Simulation summary

Within r²SCAN+rVV10, the reaction AsH3 → AsH2* + H* (with the H going to the surface's O, opening one of the surface's Si-O bonds) on amorphous SiO2 with 4.1 OH per nm² (1.45 nm² cell) (remark: one patch of a glass that a learned potential made; the slab has a lower form) is found to have a newly formed H-O bond length in the product of 0.96 Å and a newly formed As-Si bond length in the product of 2.34 Å.
Within r²SCAN+rVV10, the reaction HCOOH → O2CH* + H* (by O-H scission) on amorphous HfO2 with 6.7 OH per nm² (1.19 nm² cell) (remark: one patch of a glass that a learned potential made; other bonds change too) is found to have a newly formed H-O bond length in the product of 0.98 Å and a newly formed O-Hf bond length in the product of 2.28 Å.